| crystal | space group | case | functional | remark | ²⁷Al principal hyperfine constant Aii (smallest in magnitude) [MHz] | intermediate-magnitude principal value of the ²⁷Al hyperfine tensor [MHz] | largest-magnitude principal value of the ²⁷Al hyperfine tensor [MHz] |
|---|---|---|---|---|---|---|---|
| α-Al2O3 | R-3c | Fe on Al's site, charge 0, spin 5/2, about C3 symmetry, nucleus: Al with 6 O at 1.85 to 1.97 Å, 2.82 Å from the atom with the most spin, mean of 3 alike | HSE06 | the isotropic part lacks core polarization | -0.27 | -0.37 | 2.22 |
| Al1 N1 | - | aluminum–nitrogen divacancy (Va(Al)–Va(N)), charge +3, spin 3/2, about Cs symmetry, nucleus: Al with 4 N at 1.87 to 1.89 Å, 1.89 Å from the atom with the most spin, mean of 2 alike, the lower in isotropic coupling's size of 2 such | HSE06 | a state with opposed spins is lower; the ground state is unsure; the isotropic part lacks core polarization | -8.59 | -9.56 | -9.68 |